DFT results

formula; symmetry; case; theory; remark; energy of substitution [eV]
rock-salt TiC; -; N(C) defect, sublattice concentration 1/27; PBE; doubtful; -2.02
Ga₃AlN₃P; P3m1, trigonal; C(N) defect (next to 1 Al and 3 Ga), sublattice concentration 1/12; PBEsol; -; 1.96
CoIr₂Si₆; P-3m1, trigonal; As(Si) defect (next to 4 Ir and 6 Si), sublattice concentration 1/24; MACE-MPA-0 (machine-learned potential); -; 0.85
wurtzite CdS; -; As(S) defect, sublattice concentration 1/18; PBE; doubtful; 2.30
t-ZrO₂; -; Cu(Zr) defect, sublattice concentration 1/8; PBEsol; -; 11.49
beta-InSe; -; Cl(Se) defect, sublattice concentration 1/16; SevenNet-0+D3(BJ) (machine-learned potential); -; -0.59
MoAl₅; R-3c, rhombohedral; Nb(Mo) defect, sublattice concentration 1/8; PBEsol; doubtful: it includes the strain energy of another functional's geometry; -0.24
BaZrO₃; I4/mcm, tetragonal; N(O) defect (site 1 of 2), sublattice concentration 1/18; PBEsol; -; 5.47
LaAlO3; Imma; Sn substituting for Al, 1 in 8; r2SCAN; -; 7.59
SnGe₄Si; P1, triclinic; As(Sn) defect, sublattice concentration 1/6; PBE+D3; doubtful: it includes the strain energy of another functional's geometry; 0.17
LuNiBi; I-4m2, tetragonal; Pb(Bi) defect, -1% biaxial strain in the (001) plane, 1/8 doping; PBEsol; -; 0.59
2H-MoS2; P63/mmc; Re substituting for Mo, 1 in 8; MACE-MPA-0+D3(BJ) (machine-learned potential); -; 1.28